DFT results

r²SCAN+rVV10 predicts that Li2AgBiBr6 (C2) has an energy of formation of -1.1 eV per atom.
r2SCAN meta-GGA gives YRuPO (No. 129) an energy of formation of -2.2 eV per atom.
r2SCAN meta-GGA gives Lu2Pd2Pb (No. 127) an energy of formation of -0.9 eV per atom.
r²SCAN+U+rVV10 predicts that manganese tribromide (No. 146) has an energy of formation of -0.9 eV per atom.
DFT (PBEsol) gives PdCuCd2 (No. 225) an energy of formation of -0.2 eV per atom.
DFT (PBEsol) predicts that ordered Hf0.5Zr1.5Sb (No. 115) has an energy of formation of -0.7 eV per atom.
r²SCAN+rVV10 predicts that BaAu2S8O28 (No. 97) has an energy of formation of -1.3 eV per atom.
r2SCAN meta-GGA predicts that CsRaF3 (No. 161) has an energy of formation of -3.5 eV per atom.